First-principles data

ordered CdSe0.5S0.5 (space group P3m1, no. 156) was studied in r²SCAN+rVV10 and r²SCAN, where its αe equals 0.459, its polaronic binding energy of a conduction electron equals 14 meV, its electron polaron mass equals 0.14 m_0, its hole Fröhlich coupling constant equals 1.13, its binding energy of the hole polaron equals 36 meV and its m* (hole polaron) equals 1.2 m_0.
BiCuO2 (space group Immm) was studied in DFT (r2SCAN), where its αe equals 1.33, its polaronic binding energy of a conduction electron equals 50 meV, its electron polaron mass equals 0.49 m_0, its hole Fröhlich coupling constant equals 2.87, its binding energy of the hole polaron equals 108 meV and its ⟨ħω_LO⟩ equals 37 meV.
half-Heusler TiCoSb (space group F-43m, no. 216) was studied in DFT (r2SCAN), where its αe equals 0.529, its polaronic binding energy of a conduction electron equals 22 meV, its electron polaron mass equals 2.2 m_0, its hole Fröhlich coupling constant equals 0.417, its binding energy of the hole polaron equals 17 meV and its m* (hole polaron) equals 1.2 m_0.
Within r²SCAN+rVV10 and r²SCAN, Ag3TaSe3S (space group R3m, no. 160) is found to have an αe of 0.231, a polaronic binding energy of a conduction electron of 6.1 meV, an electron polaron mass of 0.59 m_0, a hole Fröhlich coupling constant of 0.255, a binding energy of the hole polaron of 6.8 meV and a m* (hole polaron) of 0.72 m_0.